First-principles data

LiAgPbSnS2Se2 (P1) | r²SCAN | volumetric mass density 5.441 g/cc | mean distance to the closest neighbouring atom 2.519 Å | unit-cell parameter a 6.419 Å | b lattice parameter 6.445 Å | c 6.476 Å | average distance d_avg from Li to the 4 nearest atoms 2.538 Å
Ca2Rh3As (R-3m), under biaxial strain of +1% in the (0001) plane, other dimensions fixed | r²SCAN (remark: without LO-TO splitting) | highest-frequency Γ mode without LO–TO splitting 253 1/cm
HfRh2Co (P4/mmm) | HSE12 (remark: without LO-TO splitting) | highest-frequency Γ mode without LO–TO splitting 233 1/cm
BaFCl (P4/nmm) | HSE (remark: without LO-TO splitting) | highest-frequency Γ mode without LO–TO splitting 278 1/cm